Simulation summary

formula; symmetry; case; theory; remark; result
the reaction Zr(CH3NCH2)(N(CH3)2)* → Zr(N(CH3)2)* + CH3NCH2* on Si-terminated ZrSi2(021) (axes c < a < b); -; -; r2SCAN+rVV10//rev-vdW-DF2; this method puts whole depositions too far uphill; energy change of the surface reaction, each species adsorbed on its own 0.09 eV
reaction Ru(EtCp)(dmpd)* → Ru(CH3C(CH)CHC(CH2)CH3)(EtCp)* + H* on Ru(0001) precovered with 10.1 H per nm²; -; 1.59 nm² cell, dmpd: 2,4-dimethylpentadienyl; harmonic transition-state theory on r2SCAN+rVV10//rev-vdW-DF2; "the same calculation in rev-vdW-DF2 missed its lab check on clean surfaces' barriers; the search may have missed a lower arrangement of the layer; may be too fast, as any rise to the separated fragments isn't counted"; "200 °C forward rate constant, log10(k/s⁻¹) 9.3; 300 °C forward rate constant, log10(k/s⁻¹) 9.9; 400 °C forward rate constant, log10(k/s⁻¹) 10.4"
Cu ad-cluster of 6 atoms on Pt(111); -; lowest heaped or upright form; r2SCAN+rVV10; the program warned about an electronic state; "shortest Cu-Cu bond length in the cluster 2.31 Å; shortest distance to a surface Pt atom 2.49 Å; Q_Bader of the cluster 1.22 e; cluster net spin magnetic moment from Hirshfeld analysis 0.0 μ_B; cluster–support adhesion energy, E_adh (gas-phase cluster fixed in the adsorbed geometry as reference, positive for binding) 11.86 eV"
gaseous carbon tetrachloride (CCl4); -; C atom (bonded to 4 Cl), isolated molecule; HSE06 ΔSCF on r2SCAN+rVV10 geometries; -; "C 1s BE (vs. E_vac, one-point calibration to experiment) 296.78 eV; C 1s chemical shift referenced to the carbon atom bonded to 4 H in the free CH4 molecule 5.94 eV"
bare Al(111); -; C atom (bonded to 3 H and O) of intact adsorbed MeOH, coverage 0.91 per nm²; RPBE ΔSCF on r2SCAN+rVV10 geometries; not checked against measurements; core-level C 1s binding-energy shift (relative to C bonded to 3 H and O in gaseous MeOH, after adding the adsorbate-free surface's work function) -1.41 eV
chlorine-passivated germanium (111) surface; -; reaction SiCl2(g) + Cl* → SiCl3* (insertion in a surface bond) at a surface Ge atom, 1.25 nm² cell; transition-state theory on RPBE//r2SCAN+rVV10; not checked against measurements; "log10(rate/s⁻¹) per free site from the gas at 1 Torr, 300 °C -10.4; log10(rate/s⁻¹) per free site from the gas at 1 Torr, 400 °C -8.7; log10(rate/s⁻¹) per free site from the gas at 1 Torr, 500 °C -7.4"
an extra Ga atom in amorphous SiO2; -; charge +1, mean over cells; r2SCAN; "this method missed its lab check; a learned potential made the glass"; Em for migration 10 Å away from the lowest-energy site 0.59 eV
Ga in place of one Al atom 4.2 Å below the Al/Ru-terminated RuAl(110) surface; -; -; BEEF-vdW on rescaled rev-vdW-DF2 geometries; the same calculation in rev-vdW-DF2 missed its lab check on pure metals; E_subst for Ga replacing Al, with μ(Ga) = E(GaH3, gas) − (3/2)E(H2, gas) and μ(Al) = E(solid Al) per atom -0.61 eV
clean Cu(111); -; "reaction HfCp(NMe2)3 → Hf(C5H5)(NMe2)2* + NMe2* (HfCp(NMe2)3 = (cyclopentadienyl)tris(dimethylamido)hafnium) at a full inhibitor layer of hexanethiol (bound by HexSH → C6H13S* + ½ H2; 6.1 per nm²), 1.48 nm² cell"; rev-vdW-DF2//r2SCAN+rVV10; "not checked against measurements; a surface atom is drawn up, over an unknown barrier; from a constrained structure, not a true saddle; its electronic state is in doubt"; "apparent barrier (transition state vs. separated reactants) 3.48 eV; reaction barrier from the adsorbed state 3.90 eV; shift of the transition-state energy by the inhibitor, inhibited less uninhibited surface, each at its best site 3.68 eV"
gas-phase EI fragmentation pathway InCl3(OH2) + e⁻ → InCl2(OH2) + Cl⁺ + 2e⁻; -; -; ωB97M-V//ωB97X-D3(BJ); not checked against measurements; thermodynamic energy threshold E_thr at 0 K 16.85 eV
wurtzite GaN; -; Ru in an interstitial position, net spin 1 μB at charge +1 and 0 μB at charge 0, in a metastable form at charge 0; r2SCAN; "one charge is never the lowest (negative U); one charge would lose its carrier to a band; from an extrapolated curve; such barriers missed their lab check, and real ones can be far lower"; "Marcus electron-capture barrier, q = +1 0.37 eV; classical barrier for hole capture at charge state 0 (configuration-coordinate diagram) 0.79 eV; nonradiative hole capture barrier in the Marcus approximation, charge state 0 before capture 0.49 eV"
reaction 11/3 TiSi2(s) + Ti(CH3)2Cp2(g) → 22/3 SiC(s) + 14/3 TiC(s) + 8 H2(g); -; -; RPBE//rev-vdW-DF2; this method missed its lab check, putting depositions too far uphill; "ΔE_elec of reaction -2.27 eV; Gibbs free energy of reaction at 200 °C and 1 bar partial pressure of each gas -7.18 eV; Gibbs free energy of reaction at 300 °C and 1 bar partial pressure of each gas -7.84 eV; Gibbs free energy of reaction at 400 °C and 1 bar partial pressure of each gas -8.51 eV"
cubic SiC; #216; shifted (110) antiphase boundary, after sliding sideways from the ideal structure; r2SCAN; -; excess volume per unit fault area, ΔV/A 0.189 Å
α-cristobalite SiO2(101) with 4.9 Q3 silanols (single Si-OH) per nm²; -; "reaction Zr-O-H* + HfCl4 → Zr-O-HfCl3* + HCl (next cycle's ligand exchange; following O-H* + ZrCl4 → O-ZrCl3* + HCl and then O-ZrCl3* + H2O → O-ZrCl2(OH)* + HCl and then O-ZrCl2(OH)* + H2O → O-ZrCl(OH)2* + HCl and then O-ZrCl(OH)2* + H2O → O-Zr(OH)3* + HCl; the grafted Zr is bonded to one O and one OH of the surface), 1.63 nm² cell"; r2SCAN+rVV10; -; "ZPE contribution to the surface reaction barrier Ea, referenced to the adsorbed reactant -0.10 eV; ΔZPE of the transition state relative to the separated reactants -0.02 eV; zero-point energy correction to the adsorption energy before reaction 0.08 eV; zero-point vibrational contribution to the energy of reaction, from isolated reactants to isolated products -0.04 eV"
substrate-free Hf0.5Zr0.5O2 film 5 cation layers thick, cut parallel to the (101) plane of the tetragonal P42/nmc crystal; -; indexed on a 3.6 × 3.6 × 5.2 Å cell, Hf and Zr in alternate planes, with 5 H2O taken up on each face per 45 Å² cell; PBEsol on r2SCAN+rVV10 geometries; not checked against measurements; "energy with respect to the bulk monoclinic (P21/c) phase and isolated H2O at 0 K -66.1 meV per cation; bulk energy difference ΔE, parent phase minus monoclinic (P21/c) phase 106.6 meV per cation"
dissociation of adsorbed CCHCHCCHC into adsorbed CCHCHC and CHC on Si-terminated C49 TiSi2(021) (lattice parameters a < c < b); -; -; optB88-vdW//rev-vdW-DF2; the same calculation in rev-vdW-DF2 missed its lab check; intrinsic activation energy of the surface step, from the adsorbed reactant 1.26 eV